First-principles data

## a Ga dangling bond (backed by three N) near the interface of SiO2 on the polar faces of GaN, 0.7 Å into the GaN from interface 1, the Ga face, (0001), of GaN against SiO2, total charge 0, reaction: Ga• + NH3 → Ga-NH2 + H
r2SCAN+rVV10 results
remark: one path at one site in one model; the released atom ends up bonded, not free; not checked against measurements
initial-state energy on the reaction path, measured from the bare neutral dangling bond and isolated NH₃: -1.14 eV
E_TS relative to neutral DB + NH₃(g): 0.15 eV
energy change from the isolated neutral dangling bond and gaseous NH₃ to the final state: 0.08 eV